Within DFT-r2SCAN, O vacancy decorated with 2 H atoms near the amorphous Al2O3/amorphous InGa3Zn2O8 interface (0.3 Å from interface 1 on the amorphous InGa3Zn2O8 side) (remark: one site in one model; includes a wider rearrangement of the stack; a lower structure may be missing; not checked against measurements) is found to have a binding energy, positive = bound, referenced to 2 separate H interstitial atoms 5.5 Å into the amorphous InGa3Zn2O8, at EF = EC(a-InGa3Zn2O8) of -0.85 eV.